ordered VZrSe<sub>3.5</sub>Te<sub>0.5</sub> in No. 6
functional: rev-vdW-DF2
mean atomic volume: 23.0 A^3/atom

ordered CdSe<sub>0.25</sub>S<sub>0.25</sub>Te<sub>0.5</sub> in No. 39
functional: PET-MAD-S 1.6+D3(BJ) (machine-learned potential)
mean atomic volume: 30.4 A^3/atom

KBaHgSb in F-43m
functional: MACE-MPA-0+D3(BJ) (machine-learned potential)
mean atomic volume: 34.4 A^3/atom

Al<sub>2</sub>InAgTe<sub>4</sub> in No. 82
functional: GGA-PBEsol
mean atomic volume: 29.4 A^3/atom